DFT results

According to RPBE//rev-vdW-DF2, the step Ru(acac)2(CO)$_{2}$* → Ru(CH$_{3}$C(O)CHC(CH$_{2}$)O)(acac)(CO)$_{2}$* + H* on an Ru(0001) slab carrying 5.0 preadsorbed CH$_{3}$ per nm² (1.59 nm² cell, acac: acetylacetonate) has a coverage-induced shift of the transition-state energy from its clean-surface value, both relative to the gas phase of 2.02 eV.
At the optB88-vdW//rev-vdW-DF2 level, the reaction Mo(CH2CHCH2)Cp(CO)2* + O* → MoCp(CO)2* + CH2CH(CH2)O* on Mo(321) precovered with 10.8 O per nm² (1.67 nm² cell) (remark: the same calculation in rev-vdW-DF2 missed its lab check on clean surfaces' barriers; the barrier may be far too high, as the path may not begin at the reactant's lowest pose; the surface itself rearranges; the program warned about an electronic state; the layer rearranges into a higher form than its reference, and a lower one may exist; the path's real top is probably higher; the clean surface's value is doubtful; the clean surface was searched harder than the layer; only an estimate, as no saddle converged; it binds differently on the clean surface; the clean surface's cell may differ in width; further bonds break past the saddle) shows a coverage-induced shift of the transition-state energy from its clean-surface value, both relative to the gas phase of 7.70 eV.